Cu2SiTe3 (Cc) / Boltzmann equation in r2SCAN / maximum-to-minimum directional phonon thermal conductivity ratio at 300 K from the r²SCAN functional: 1.06 / minimum over directions of the r2SCAN lattice thermal conductivity (LTC) at 300 K: 6.12 W/m·K / mode-averaged phonon linewidth normalized by frequency at 300 K with the r2SCAN meta-GGA: 1.3 % / isotropic average of the lattice thermal conductivity tensor at 300 K (Boltzmann transport, r2SCAN meta-GGA): 6.25 W/m·K
Y3Te2S2 (C2/m) / r2SCAN+rVV10 / bulk elastic modulus: 57 GPa
Mo2O3 (R-3c), temperature: 300 / DFT-HSE06 / fraction of the scattering of heat-carrying phonons arising from four-phonon (4ph) processes in an HSE06 Boltzmann transport calculation at 300 K: 15.1 % / phonon mean free path at 50% cumulative lattice thermal conductivity at 300 K (BTE, HSE06): 19.9 nm
Th6IrSn2 (P-62m) / DFT-r2SCAN / volume per atom: 29.4 Å³ per atom
LaInS3 (Pnma) / r2SCAN+rVV10 / formation enthalpy: -1.67 eV per atom
Mo11Cr5 (Pm) / DFT-r2SCAN / net magnetization: 0.02 μB per atom
W2Ir2PtB5 (Imm2) / DFT-r2SCAN / net magnetization: 0.00 μB per atom
SmNiGa (P-62m), element: Ni / r2SCAN, harmonic / r2SCAN wavenumber of the lowest Γ-point optical phonon (negative when imaginary): 83 1/cm / ω_max(Γ) (r2SCAN, no LO-TO splitting): 215 1/cm / lowest cell-doubling phonon frequency (r2SCAN, negative if imaginary): 53 1/cm / most negative vibrational frequency with the r2SCAN meta-GGA (0 if all frequencies are real): 0 1/cm / highest r2SCAN phonon frequency: 221 1/cm / average phonon frequency ⟨ω⟩ calculated with r2SCAN: 125 1/cm